Calculations on C10H12N2 [Cc, No. 9] (at 0.5 GPa) with SCAN+rVV10 yield a calculated smallest direct gap of 2.955 eV. Calculations on YNaCl2Br2 [R3m, No. 160] with PBEsol yield a volume of 27 Å³/atom. Calculations on Zn2SnAs3 [Cm] with MACE-MPA-0 (machine-learned potential) yield a lowest optical phonon at the zone centre (negative if imaginary) of 60.22 cm⁻¹. Calculations on Al3Cu2Pt3Ag [Pmm2, No. 25] with MACE-MPA-0 (machine-learned potential) yield a formation energy of 0.0 eV/atom. Calculations on Lu2C2N4O [C2/c, No. 15] (under biaxial strain of -1.5% in the (001) plane) with r²SCAN yield an energy relative to the unstrained cell of 4.576 meV/atom and a mean in-plane stress, positive in tension of -3.809 GPa. Calculations on Mn4V2GeSi [P4/mmm, No. 123] (P4/mmm configuration, 100% heteroatomic pairs) with PBEsol yield a net magnetic moment of 0.2 μB/atom. With HSE06, we obtain for TiO [P-62m] (+1.5% biaxial strain in the (0001) plane) a density of states within about 0.2 eV of the Fermi level of 0.069 states/eV per atom, an energy relative to the unstrained cell of 7.125 meV/atom and a mean in-plane stress, positive in tension of 7.218 GPa. With HSE06, we obtain for Ni3Ir3Ge2Si2 [Cm, No. 8] a calculated band gap of 0.0 eV.